DFT results

compound, system, method, remark, result
gas-phase reaction Ag(iPr-amd) → Ag + iPr-amd, "iPr-amd: N,N'-diisopropylacetamidinato", CCSD(T)//PBE0-D3(BJ), not checked against measurements, reaction enthalpy for bond cleavage at 298 K 206.7 kJ mol⁻¹
gas-phase reaction ZrCl3(OtBu) → ZrCl3 + OtBu, -, ωB97M-V//PBE0-D3(BJ) in PySCF, not checked against measurements, reaction enthalpy for bond cleavage at 298 K 495.7 kJ mol⁻¹
gas-phase reaction TaCl5(C2H4) → TaCl5 + C2H4, -, r²SCAN-D4//PBE0-D3(BJ), not checked against measurements, reaction enthalpy for bond cleavage at 298 K 23.1 kJ mol⁻¹
gas-phase reaction Cr(PF3)6 → Cr(PF3)5 + PF3, -, ωB97M(2)//PBE0-D3(BJ), this method missed its lab check, reaction enthalpy for bond cleavage at 298 K 227.1 kJ mol⁻¹
the gas-phase reaction InBr3(OH2) → InBr3 + H2O, -, ωB97M(2)//PBE0-D3(BJ), this method missed its lab check, reaction enthalpy for bond cleavage at 298 K 72.4 kJ mol⁻¹
gas-phase reaction AlCl2 → AlCl + Cl, -, PBE0-D3(BJ), not checked against measurements, "reaction enthalpy for bond cleavage at 298 K 304.7 kJ mol⁻¹; reaction entropy change at 298 K, 1 bar 103 J/(mol K)"
gas-phase reaction Sn(EtCp)2 → Sn(EtCp) + EtCp, -, ωB97M(2)//PBE0-D3(BJ), not checked against measurements, reaction enthalpy for bond cleavage at 298 K 277.7 kJ mol⁻¹
gas-phase reaction SnCl(NH2)3 → Sn(NH2)3 + Cl, -, r²SCAN-D4//PBE0-D3(BJ), -, reaction enthalpy for bond cleavage at 298 K 368.7 kJ mol⁻¹
the gas-phase reaction Ta(SiH3)Cl4 → TaCl4 + SiH3, -, ωB97M(2)//PBE0-D3(BJ), not checked against measurements, reaction enthalpy for bond cleavage at 298 K 190.4 kJ mol⁻¹
the gas-phase reaction Nb(NMe2)5 → Nb(NMe2)4 + NMe2, -, ωB97M(2)//PBE0-D3(BJ), not checked against measurements, reaction enthalpy for bond cleavage at 298 K 232.8 kJ mol⁻¹
gas-phase reaction TiMeCl3 → TiCl3 + Me, -, CCSD(T)//PBE0-D3(BJ), -, reaction enthalpy for bond cleavage at 298 K 226.5 kJ mol⁻¹
gas-phase reaction ZrI4 → ZrI3 + I, -, PBE0-D3(BJ), not checked against measurements, "reaction enthalpy for bond cleavage at 298 K 327.2 kJ mol⁻¹; reaction entropy change at 298 K, 1 bar 150 J/(mol K)"
gas-phase reaction Rh(allyl)(C2H4)2 → Rh(allyl)(C2H4) + C2H4, -, PBE0-D3(BJ), not checked against measurements, "reaction enthalpy for bond cleavage at 298 K 127.5 kJ mol⁻¹; reaction entropy change at 298 K, 1 bar 172 J/(mol K)"
gas-phase reaction Cu(Me-amd)2 → Cu(Me-amd) + Me-amd, "Me-amd: N,N'-dimethylacetamidinato", ωB97M(2)//PBE0-D3(BJ), not checked against measurements, reaction enthalpy for bond cleavage at 298 K 257.8 kJ mol⁻¹
gas-phase reaction WCl3(OH)3 → WCl2(OH)3 + Cl, -, CCSD(T)//PBE0-D3(BJ), -, reaction enthalpy for bond cleavage at 298 K 235.0 kJ mol⁻¹
gas-phase reaction Ti(OMe)3(OEt) → Ti(OMe)2(OEt) + OMe, -, ωB97M(2)//PBE0-D3(BJ), not checked against measurements, reaction enthalpy for bond cleavage at 298 K 391.5 kJ mol⁻¹
gas-phase reaction AlCl2(acac) → AlCl2 + acac, acac: acetylacetonato, ωB97M-V//PBE0-D3(BJ), not checked against measurements, "reaction enthalpy for bond cleavage at 298 K 590.9 kJ mol⁻¹; Δ_rG (298 K, 1 bar) 526 kJ mol⁻¹; Δ_rG (500 K, 1 bar) 482 kJ mol⁻¹; Δ_rG (700 K, 1 bar) 437 kJ mol⁻¹"
the gas-phase reaction Ta(OH)3 → Ta(OH)2 + OH, -, PBE0-D3(BJ), not checked against measurements; a ground state's spin is unsure, "reaction enthalpy for bond cleavage at 298 K 505.3 kJ mol⁻¹; reaction entropy change at 298 K, 1 bar 136 J/(mol K)"
gas-phase reaction TiCl(NMe2)3 → TiCl(NMe2)2 + NMe2, -, r²SCAN-D4//PBE0-D3(BJ), not checked against measurements, reaction enthalpy for bond cleavage at 298 K 329.0 kJ mol⁻¹
the gas-phase reaction ZnMe(OiPr) → Zn(OiPr) + Me, -, ωB97M(2)//PBE0-D3(BJ), the same calculation in ωB97M-V missed its lab check, reaction enthalpy for bond cleavage at 298 K 320.7 kJ mol⁻¹
gas-phase reaction AsH2(OMe) → AsH2 + OMe, -, ωB97M(2)//PBE0-D3(BJ), not checked against measurements, reaction enthalpy for bond cleavage at 298 K 283.3 kJ mol⁻¹
gas-phase reaction HfCl(OH)3 → Hf(OH)3 + Cl, -, PBE0-D3(BJ), not checked against measurements, "reaction enthalpy for bond cleavage at 298 K 508.8 kJ mol⁻¹; reaction entropy change at 298 K, 1 bar 126 J/(mol K)"
gas-phase reaction Si(nBu)(NMe2)3 → Si(NMe2)3 + nBu, -, ωB97M-V//PBE0-D3(BJ), -, "reaction enthalpy for bond cleavage at 298 K 382.7 kJ mol⁻¹; Δ_rG (298 K, 1 bar) 317 kJ mol⁻¹; Δ_rG (500 K, 1 bar) 270 kJ mol⁻¹; Δ_rG (700 K, 1 bar) 225 kJ mol⁻¹"
gas-phase reaction RhCp(CO)(py) → RhCp(py) + CO, py: pyridine, r²SCAN-D4//PBE0-D3(BJ), not checked against measurements, reaction enthalpy for bond cleavage at 298 K 164.3 kJ mol⁻¹
gas-phase reaction MoBr4 → MoBr3 + Br, -, r²SCAN-D4//PBE0-D3(BJ), -, reaction enthalpy for bond cleavage at 298 K 301.0 kJ mol⁻¹
gas-phase reaction SnMe → Sn + Me, -, ωB97M(2)//PBE0-D3(BJ), spin-orbit coupling is treated only roughly, reaction enthalpy for bond cleavage at 298 K 210.3 kJ mol⁻¹
gas-phase reaction ZnMe(OiPr) → ZnMe + OiPr, -, CCSD(T)//PBE0-D3(BJ), not checked against measurements, reaction enthalpy for bond cleavage at 298 K 393.5 kJ mol⁻¹
gas-phase reaction SeMe(hmds) → SeMe + hmds, hmds: bis(trimethylsilyl)amido, ωB97M-V//PBE0-D3(BJ), not checked against measurements, "reaction enthalpy for bond cleavage at 298 K 257.4 kJ mol⁻¹; Δ_rG (298 K, 1 bar) 198 kJ mol⁻¹; Δ_rG (500 K, 1 bar) 158 kJ mol⁻¹; Δ_rG (700 K, 1 bar) 119 kJ mol⁻¹"
gas-phase reaction InH2(NHtBu) → InH2 + NHtBu, -, CCSD(T)//PBE0-D3(BJ), not checked against measurements, reaction enthalpy for bond cleavage at 298 K 303.7 kJ mol⁻¹
gas-phase reaction SiH3Et → SiH2Et + H, -, ωB97M(2)//PBE0-D3(BJ), -, reaction enthalpy for bond cleavage at 298 K 389.3 kJ mol⁻¹
gas-phase reaction Ag(hfac)(PF3) → Ag(hfac) + PF3, hfac: hexafluoroacetylacetonato, CCSD(T)//PBE0-D3(BJ), not checked against measurements, reaction enthalpy for bond cleavage at 298 K 101.9 kJ mol⁻¹
gas-phase reaction NbO(OMe)3 → NbO(OMe)2 + OMe, -, r²SCAN-D4//PBE0-D3(BJ), not checked against measurements, reaction enthalpy for bond cleavage at 298 K 434.5 kJ mol⁻¹